DFT results

According to HSE06, substitutional S on the O site (SO) in α-GaPO4 (Wyckoff 6c, x = 0.13, y = 0.73, z = 0.8) has a (+1/+2) thermodynamic transition level above the valence band edge of 0.77 eV, a (+1/+2) thermodynamic transition level below the conduction band edge of 5.91 eV, a (0/+1) thermodynamic transition level above the valence band edge of 1.52 eV and a donor ionization energy (0/+1) of 5.16 eV.
At the r²SCAN level, a vacant Sn site neighboring substitutional Ta on the Sn site (VSn–TaSn) in tetragonal rutile SnO2 (remark: Ta_Sn–v_Sn(+1) can rearrange into a lower defect; the host may rearrange around Ta_Sn–v_Sn(+1); Ta_Sn–v_Sn can rearrange into a lower defect; v_Sn(0) can rearrange into a lower defect; the host may rearrange around v_Sn(0); v_Sn can rearrange into a lower defect) shows an E_bind ((Ta(Sn)–Va(Sn))^+1 from Ta(Sn)^+1 + Va(Sn)^0, energy cost of separating the pair) of 1.31 eV.
At the r²SCAN with HSE06 band edges level, Sb on Sn's site in SrCaSn in Pnma (in the growth that favours it most) shows an E_form at the VBM (q = +1) of -0.43 eV and an E_form at the VBM (q = 0) of 0.23 eV.
At the HSE06 level, the (02-21) surface plane of Sr3CaIrO6 in R-3c, rhombohedral (O termination above SrCaO (out of SrCaO2) and O, from the bulk band edges) shows an electron affinity of 2.3 eV.
According to r²SCAN, the (001) surface plane of La10S19 in P42/n, tetragonal (2 S termination above S) has a surface energy of 0.6 J/m2.
According to HSE06, the (001) surface plane of ZrS3 in P21/m, monoclinic (2 S termination above Zr, from the bulk band edges) has an electron affinity of 4.6 eV.
According to r²SCAN, hole self-trapping in Mg2CdZnS4 in I-42m, tetragonal (remark: no self-trapped carrier was found) has a trapping energy of 0.00 eV.
According to r²SCAN with HSE06 band edges, C in an interstitial position (C(i)) in monoclinic HfO2 in P21/c, monoclinic (remark: further charges may be stable) has a (+2/+4) thermodynamic transition level above the valence band edge of 1.97 eV, a (+2/+4) thermodynamic transition level below the conduction band edge of 3.72 eV, a (+1/+2) thermodynamic transition level above the valence band edge of 3.30 eV, a (+1/+2) thermodynamic transition level below the conduction band edge of 2.39 eV and a donor ionization energy (0/+1) of 2.16 eV.
According to r²SCAN, substitutional Si on the Hf site neighboring substitutional Ga on the Hf site (SiHf–GaHf) in HfZrO4 in Pc, monoclinic (ordered alloy) (remark: the host may rearrange around Ga_Hf–Si_Hf(+1)) has an E_bind ((Ga(Hf)–Si(Hf))^+1 from Ga(Hf)^0 + Si(Hf)^+1, energy cost of separating the pair) of 0.52 eV.
According to r²SCAN, the (001) surface plane of Cs3(HSeO4)(SeO4) in P21/m, monoclinic (O termination above Cs, from the bulk band edges) has an IP of 6.2 eV.
At the r²SCAN level, the (103) surface plane of HoCo2Si2 in I4/mmm, tetragonal (Co termination above Si) shows a tensile surface stress τ averaged over in-plane directions of -0.1 N/m.
According to DD-RSH-CAM, F on O's site in CaSeO4 in I41/a has a (0/+1) thermodynamic transition level above the valence band edge of 4.23 eV, a donor ionization energy (0/+1) of 3.89 eV, an acceptor ionization energy (-1/0) of 4.26 eV and a (-1/0) thermodynamic transition level below the conduction band edge of 3.86 eV.
According to r²SCAN, a configurationally random alloy of Y5GeSn3 in Cmce, orthorhombic (remark: The cell didn't keep the structure that is given, since it was strained by 4%, so its values are those of a distorted form) has an energy of mixing of 13.7 meV atom⁻¹, a ΔH_mix/[x(1 − x)] of 0.164 eV per shared site, a mass per unit volume of 5.87 g/cm³ and an excess volume over the linear Vegard interpolation between end members of 0.0 %.
According to r²SCAN+rVV10, the (100) surface of zinc-blende MgSe in F-43m (ending in half a plane of Mg over Se, from the bulk band edges) has an IP of 5.9 eV.
At the r²SCAN level, the (001) surface of Cr2Al in I4/mmm (ending in Cr over Cr) shows a WF of 3.7 eV.
At the r²SCAN with HSE06 band edges level, substitutional S on the N site (SN) in α-NaFeO2-type SrHfN2 (at the allowed chemical potentials that minimize its formation energy) shows an E_form at the VBM (q = +1) of 1.24 eV and an E_form at the VBM (q = 0) of 2.43 eV.